[PET-MAD-S 1.6 (machine-learned potential)] tetragonal In₃Al₂B₂N₇ (space group I4mm, No. 107), external pressure of 9 GPa: cell volume per atom = 9.8 Å^3/atom
[mBEEF] hexagonal UReB₃ (space group P6₃/mmc, No. 194), +1.2% isotropic strain within the (0001) plane: density of states within about 0.2 eV of the Fermi energy = 0.728 states/eV per atom, strain energy = 6.470 meV atom⁻¹, ⟨σ∥⟩ (tension positive) = 7.619 GPa
[BEEF-vdW] Co3Si (space group P63/mmc), +3% uniaxial strain along [0001], other dimensions held: density of states within about 0.2 eV of the Fermi energy = 1.213 states/eV per atom, strain energy = 12.47 meV atom⁻¹, uniaxial normal stress (compression negative) = 12.48 GPa
[r2SCAN] tetragonal ZrTiGe₂O₈ (space group I4̄, No. 82), +2.4% isotropic strain within the (001) plane (remark: doubtful): electron effective mass m* = 8.58 m₀
[optB88-vdW] monoclinic Ag₃MnF₇ (space group Cm, No. 8): net magnetic moment μ = 0.27 μB per atom
[rev-vdW-DF2] monoclinic C₂F₆Te (space group P2₁/m, No. 11): mass density = 3.299 g/cm^3, mean nearest-neighbor separation = 1.563 Å, a = 5.868 Å, b = 7.610 Å, c-axis lattice parameter = 6.060 Å, conventional unit cell angle β = 98.84 deg
[r2SCAN] orthorhombic MgHgZnTe₃ (space group Imm2, No. 44): cell volume per atom = 32.5 Å^3/atom
[PET-OMat-S (machine-learned potential)] C40 chromium disilicide: formation energy from the elements = -0.34 eV per atom [experiment: formation enthalpy = -19.14 kcal/mol, or -0.2767 eV/atom (298 K)]